First-principles data

Formula & Space group & Functional & Average volume per atom [Å^3/atom] \\
\hline
K2H2S3O11 & C2 & r2SCAN+rVV10 & 15.6 \\